First-principles data

PBEsol+DMFT at 600 K with a fixed double counting run on Y4NiGe8 (No. 25) finished: magnetic ions' share of the states at the poorer edge of the gap by DMFT, taken as 0 if there is no gap or a wide band sets it = 0.00 %
r2SCAN+DMFT at 600 K with a fixed double counting, paramagnetic run on ScCo2Si2 (I4/mmm) finished: paramagnet's gap by DMFT = 0.0 eV, mass enhancement by DMFT = 1.16, electronic heat capacity coefficient γ by DMFT, per formula unit = 5.8 mJ/(mol K²), largest instantaneous local moment along one axis by DMFT = 1.31 μB, paramagnet's largest lasting local moment along one axis by DMFT = 0.04 μB
DFT-r2SCAN run on SrRh2H7 (No. 65) finished: energy of formation = -0.36 eV per atom
DFT-r2SCAN run on AuInO2 (No. 194) finished: energy of formation = -1.17 eV per atom
r2SCAN+rVV10 run on NiAs-type TiAs (10-11) surface finished: work function = 3.23 eV
r2SCAN+rVV10 run on GeI2Cl2 (No. 15) finished: mass that the first step gives off as I = 31.9 %
DFT-HSE06 run on Ag2GeSeS2 (Cmc21) finished: calculated least direct gap = 1.48 eV, calculated band gap with spin-orbit coupling = 1.47 eV
DFT-r2SCAN run on ZnRuO4 (310) surface (No. 65) finished: surface energy = 0.78 J/m²
DFT-r2SCAN run on ordered MgSe0.8S0.2 (No. 71) finished: bulk modulus = 69 GPa
DFT-r2SCAN run on SrBi2O6 (No. 162) finished: mean linear thermal expansion at 300 K in the full quasi-harmonic approximation by r2SCAN = 7.4 10⁻⁶/K, share of the positive part of the expansion at 300 K that modes with a negative Grüneisen parameter cancel, by r2SCAN = 10 %, lowest thermal expansion in any direction at 300 K by r2SCAN = 5.0 10⁻⁶/K, highest thermal expansion in any direction at 300 K by r2SCAN = 11.3 10⁻⁶/K
an optimally tuned hybrid (PBE-based) run on Sr4Hf3O10 (No. 139) finished: tuned share of exact exchange at short range = 27.1 %, spread of the Wannier function that it's tuned on = 1.32 Å²
G₀W₀@r2SCAN (with r2SCAN's spin-orbit coupling added) run on ZrGe2O6 (P42/mnm) finished: calculated least direct gap by G0W0 with spin-orbit coupling = 5.02 eV, calculated excess of the least direct gap over the band gap by G0W0 with spin-orbit coupling = 0.00 eV
DFT-r2SCAN run on TaCu2 (No. 191) finished: net moment = 0.00 μB per atom
DFT-r2SCAN run on FeTa2S6 (Cm) finished: bulk modulus = 37 GPa
DFT-r2SCAN run on Cr2(PO4)(P2O7) (No. 9), (100)-oriented surface finished: surface energy = 0.36 J/m²
DFT-r2SCAN run on Sc2Mn3Al (C2), (201) surface finished: work function = 3.44 eV